formula	space group	theory	calculated E_g (direct) [eV]
Tl2InBr3	Cmcm	DFT-HSE06	2.31
Hf7O4N6Cl2	P-3m1	DFT-PBE	2.42